Computed values

r²SCAN with HSE06 band edges run on C-type La2O3, point defect Pd_La, at the 8a Wyckoff position, CN = 6 (O), d_avg = 2.45 Å, growth conditions most favourable for incorporation, Δμ(Pd) = -0.51 eV, Δμ(La) = -7.53 eV, zero = pure element (remark: not checked against measurements) finished: formation energy with Fermi level at valence band top (charge +2) = -0.12 eV, formation energy with Fermi level at valence band top (charge +1) = 0.50 eV, formation energy with Fermi level at valence band top (charge 0) = 2.64 eV, formation energy with Fermi level at valence band top (charge -1) = 4.81 eV, formation energy with Fermi level at valence band top (charge -2) = 7.69 eV, formation energy with Fermi level at valence band top (charge -3) = 10.67 eV
r²SCAN+rVV10 with HSE06 band edges run on stibnite Sb2S3 in Pnma, Zr on Sb's site, on the 4c site with 5 S neighbours at a mean 2.70 Å, in the growth that favours it most, with chemical potentials relative to the elements of -4.34 eV for Zr and 0 eV for Sb (remark: a lower state may be missing; not checked against measurements) finished: formation energy with Fermi level at valence band top (charge +1) = -0.40 eV, formation energy with Fermi level at valence band top (charge 0) = 1.13 eV, formation energy with Fermi level at valence band top (charge -1) = 2.40 eV, formation energy with Fermi level in mid gap = 0.52 eV
HSE06 run on ZrO2 in P42/nmc, interstitial Ar, with the pure elements as reservoirs (remark: a lower state may be missing; not checked against measurements) finished: formation energy with Fermi level at valence band top (charge +4) = -0.24 eV
r²SCAN with HSE06 band edges run on MgAl2O4 spinel in Fd-3m, point defect S_O, optimal growth conditions for doping, S at 0 eV and O at -2.89 eV on a chemical-potential scale where the pure elements are 0 (remark: an unsure finite-size correction; not checked against measurements) finished: formation energy with Fermi level at valence band top (charge +4) = -2.99 eV, formation energy with Fermi level at valence band top (charge +3) = -1.69 eV
r²SCAN+rVV10 with HSE06 band edges run on alpha-MoTe2, point defect Li_Mo, optimal growth conditions for doping, Li at -1.77 eV and Mo at -0.92 eV on a chemical-potential scale where the pure elements are 0 (remark: the defect may not keep this charge in a larger cell; an unsure finite-size correction; not checked against measurements) finished: formation energy with Fermi level at valence band top (charge -4) = 7.25 eV
r²SCAN with HSE06 band edges run on alpha-TeO2 in P41212, Mn on Te's site, in the growth that favours it most, with chemical potentials relative to the elements of -4.16 eV for Mn and -0.97 eV for Te (remark: not checked against measurements) finished: formation energy with Fermi level at valence band top (charge +3) = 0.12 eV, formation energy with Fermi level at valence band top (charge +2) = 0.76 eV, formation energy with Fermi level at valence band top (charge +1) = 1.45 eV, formation energy with Fermi level at valence band top (charge 0) = 2.07 eV, formation energy with Fermi level at valence band top (charge -1) = 3.60 eV, formation energy with Fermi level at valence band top (charge -2) = 5.96 eV
r²SCAN with HSE06 band edges run on monoclinic InAl7N8 in Cm, point defect Fe_Al, ordered alloy, substitution at a 2a site surrounded by 4 nitrogen atoms on average 1.91 Å away, with iron and aluminum chemical potentials of -0.11 and -3.06 eV referenced to the pure elements (remark: not checked against measurements) finished: formation energy with Fermi level at valence band top (charge +2) = -0.46 eV, formation energy with Fermi level at valence band top (charge +1) = -0.36 eV, formation energy with Fermi level at valence band top (charge 0) = 0.48 eV, formation energy with Fermi level at valence band top (charge -1) = 3.82 eV, formation energy with Fermi level at valence band top (charge -2) = 9.07 eV, formation energy with Fermi level in mid gap = 0.48 eV
r²SCAN+rVV10 with HSE06 band edges run on tetragonal GaAlSb2 in P-4m2, point defect W_Al, ordered alloy, at the chemical-potential limit that minimizes the defect formation energy, μ_W = 0 eV and μ_Al = -0.48 eV referenced to the elements (remark: the defect may not keep this charge in a larger cell; not checked against measurements) finished: formation energy with Fermi level at valence band top (charge -2) = 6.33 eV
HSE06 run on HfZrO4 in P-1, Ga on Hf's site, an ordered alloy, with the pure elements as reservoirs (remark: a hybrid suits this metal reservoir poorly; not checked against measurements) finished: formation energy with Fermi level at valence band top (charge +1) = 6.87 eV
r²SCAN+rVV10 with HSE06 band edges run on cubic In3AlAs4 in P-43m, point defect Er_Al, ordered alloy, at the chemical-potential limit that minimizes the defect formation energy, μ_Er = -2.84 eV and μ_Al = -0.49 eV referenced to the elements (remark: the guest's 4f shell is frozen; not checked against measurements) finished: formation energy with Fermi level at valence band top (charge 0) = 1.58 eV, formation energy with Fermi level in mid gap = 1.58 eV
r²SCAN with HSE06 band edges run on cubic MgZn7Se8 in F-43m, point defect Au_Zn, ordered alloy, 4b site with 4 Se nearest neighbors at an average distance of 2.47 Å, under the growth conditions most favorable for the defect, Δμ_Au = -0.23 eV and Δμ_Zn = -1.67 eV relative to the elemental phases (remark: not checked against measurements) finished: formation energy with Fermi level at valence band top (charge -1) = 2.22 eV, formation energy with Fermi level in mid gap = 0.97 eV
r²SCAN with HSE06 band edges run on monoclinic Al7BN8 in Cm, point defect Si_i, ordered alloy, at the chemical-potential limit that minimizes the defect formation energy, μ_Si = 0 eV referenced to the element (remark: a lower state may be missing; not checked against measurements) finished: formation energy with Fermi level at valence band top (charge +2) = -3.04 eV, formation energy with Fermi level at valence band top (charge 0) = 3.77 eV, formation energy with Fermi level at valence band top (charge -1) = 7.63 eV, formation energy with Fermi level at valence band top (charge -2) = 12.17 eV, formation energy with Fermi level at valence band top (charge -3) = 17.59 eV, formation energy with Fermi level in mid gap = 2.04 eV
r²SCAN with HSE06 band edges run on cubic CaF2, point defect Co_i, under the most favourable growth conditions for the dopant, Δμ_Co = 0 eV relative to the elemental phase (remark: a lower state may be missing; an unsure finite-size correction; not checked against measurements) finished: formation energy with Fermi level at valence band top (charge +3) = -7.19 eV, formation energy with Fermi level at valence band top (charge +2) = -6.59 eV, formation energy with Fermi level at valence band top (charge -3) = 32.77 eV, formation energy with Fermi level in mid gap = 2.86 eV
r²SCAN with HSE06 band edges run on orthorhombic Ta3N5, point defect Rh_Ta, occupying 8f with 6 N neighbours averaging 2.09 Å, Rh at -0.3 eV and Ta at -1.68 eV relative to the elemental phases (remark: an unsure finite-size correction; not checked against measurements) finished: formation energy with Fermi level at valence band top (charge +6) = 1.91 eV
r²SCAN with HSE06 band edges run on InAlP2 in P-4m2, Gd on Al's site, in the growth that favours it most, with chemical potentials relative to the elements of -3.63 eV for Gd and -1.43 eV for Al (remark: not converged with the cell's size; the defect may not keep this charge in a larger cell; the guest's 4f shell is frozen; not checked against measurements) finished: formation energy with Fermi level at valence band top (charge +1) = 2.22 eV
r²SCAN with HSE06 band edges run on rutile MgF2 in P42/mnm, Bi on Mg's site, in the growth that favours it most, with chemical potentials relative to the elements of 0 eV for Bi and -4.55 eV for Mg (remark: not checked against measurements) finished: formation energy with Fermi level at valence band top (charge +1) = -3.38 eV, formation energy with Fermi level at valence band top (charge 0) = 3.45 eV, formation energy with Fermi level at valence band top (charge -1) = 11.66 eV, formation energy with Fermi level at valence band top (charge -2) = 20.35 eV, formation energy with Fermi level in mid gap = 1.35 eV
r²SCAN+rVV10 with HSE06 band edges run on ZnTe, point defect Nb_Zn, optimal growth conditions for doping, Nb at -0.22 eV and Zn at -0.25 eV on a chemical-potential scale where the pure elements are 0 (remark: the defect may not keep this charge in a larger cell; not checked against measurements) finished: formation energy with Fermi level at valence band top (charge -2) = 7.80 eV
r²SCAN with HSE06 band edges run on cubic GaAl3P4 in P-43m, point defect Ta_i, ordered alloy, at the chemical-potential limit that minimizes the defect formation energy, μ_Ta = -1 eV referenced to the element (remark: a lower state may be missing; an unsure finite-size correction; not checked against measurements) finished: formation energy with Fermi level at valence band top (charge +5) = 2.67 eV, formation energy with Fermi level at valence band top (charge +3) = 2.20 eV
r²SCAN with HSE06 band edges run on orthorhombic MgZnO2 in Pmc2_1, point defect Pd_Zn, ordered alloy, at the chemical-potential limit that minimizes the defect formation energy, μ_Pd = 0 eV and μ_Zn = -2.1 eV referenced to the elements (remark: the host itself is unstable; the chemical potentials are unsure; not checked against measurements) finished: formation energy with Fermi level at valence band top (charge +2) = -0.32 eV, formation energy with Fermi level at valence band top (charge +1) = 0.41 eV, formation energy with Fermi level at valence band top (charge 0) = 2.18 eV, formation energy with Fermi level at valence band top (charge -1) = 5.34 eV, formation energy with Fermi level at valence band top (charge -2) = 9.53 eV, formation energy with Fermi level in mid gap = 2.18 eV
r²SCAN with HSE06 band edges run on rhombohedral LaAlO3 in R-3c, point defect Gd_La, optimal growth conditions for doping, Gd at -1.08 eV and La at -1.12 eV on a chemical-potential scale where the pure elements are 0 (remark: a lower state may be missing; the guest's 4f shell is frozen; not checked against measurements) finished: formation energy with Fermi level at valence band top (charge 0) = 0.22 eV, formation energy with Fermi level in mid gap = 0.22 eV
r²SCAN with HSE06 band edges run on InAl3As4 in P-43m, interstitial O, an ordered alloy, in the growth that favours it most, with chemical potentials relative to the elements of -4.68 eV for O (remark: a lower state may be missing; not checked against measurements) finished: formation energy with Fermi level at valence band top (charge +2) = 3.21 eV, formation energy with Fermi level at valence band top (charge 0) = 3.15 eV, formation energy with Fermi level at valence band top (charge -2) = 4.97 eV, formation energy with Fermi level in mid gap = 2.82 eV
r²SCAN with HSE06 band edges run on Zn4SeS3 in P-43m, Bi on Se's site, an ordered alloy, in the growth that favours it most, with chemical potentials relative to the elements of 0 eV for Bi and -1.7 eV for Se (remark: not checked against measurements) finished: formation energy with Fermi level at valence band top (charge +2) = 0.62 eV, formation energy with Fermi level at valence band top (charge +1) = 1.05 eV, formation energy with Fermi level at valence band top (charge 0) = 2.10 eV, formation energy with Fermi level at valence band top (charge -1) = 3.68 eV, formation energy with Fermi level in mid gap = 2.10 eV
r²SCAN+rVV10 with HSE06 band edges run on Mg3CdTe4 in P-43m, C on Mg's site, an ordered alloy, in the growth that favours it most, with chemical potentials relative to the elements of 0 eV for C and -1.96 eV for Mg (remark: not checked against measurements) finished: formation energy with Fermi level at valence band top (charge +2) = 3.62 eV, formation energy with Fermi level at valence band top (charge +1) = 4.14 eV, formation energy with Fermi level at valence band top (charge 0) = 5.13 eV, formation energy with Fermi level at valence band top (charge -1) = 7.37 eV, formation energy with Fermi level at valence band top (charge -2) = 9.72 eV, formation energy with Fermi level in mid gap = 5.13 eV
r²SCAN with HSE06 band edges run on rhombohedral Pb2ZrTiO6 in R3m, point defect Se_O, at the 9b position surrounded by 1 Ti and 1 Zr atoms at 2.05 Å on average, optimal growth conditions for incorporation there, with Se and O chemical potentials of -0.32 and -1.47 eV referenced to the pure elements (remark: a lower state may be missing; not checked against measurements) finished: formation energy with Fermi level at valence band top (charge +5) = -2.88 eV, formation energy with Fermi level at valence band top (charge +4) = -1.48 eV, formation energy with Fermi level at valence band top (charge +3) = -0.09 eV, formation energy with Fermi level at valence band top (charge +2) = 1.05 eV, formation energy with Fermi level at valence band top (charge +1) = 2.31 eV, formation energy with Fermi level at valence band top (charge 0) = 3.31 eV